Computed values

formula & system & theory & expectation value of S² at a separation of 1.6 Å & expectation value of S² at a separation of 1.8 Å & expectation value of S² at a separation of 2 Å & expectation value of S² at a separation of 2.2 Å & expectation value of S² at a separation of 2.4 Å & expectation value of S² at a separation of 2.6 Å \\
\hline
an isolated pair of neutral Os and Hg atoms & lowest electronic state found, spin-unrestricted & scalar-relativistic r²SCAN & 2.09 & 2.04 & 6.04 & 6.04 & 6.04 & 6.03 \\